First-principles data

Crystal & Case & Functional & Remark & Isotropic ²⁹Si hyperfine coupling a [MHz] & Axial ²⁹Si hyperfine coupling b (A∥ = a + 2b) [MHz] \\
\hline
4H-CSi & pair made of titanium incorporated on the silicon sublattice and phosphorus incorporated on the carbon sublattice, 4H polytype, charge 0, spin 1/2, on the quasi-cubic site of C and the quasi-cubic site of Si, about Cs symmetry, nucleus: Si with 4 C at 1.83 to 1.90 Å, 3.23 Å from the atom with the most spin, mean of 2 alike & PBEsol on HSE06 geometries & not fully relaxed; the isotropic part lacks core polarization & -19.2 & -0.88 \\